Calculated properties

## rhombohedral BiTeF (R-3m)
HSE06 hybrid DFT results
remark: without LO-TO splitting
highest zone-center phonon: 375 cm-1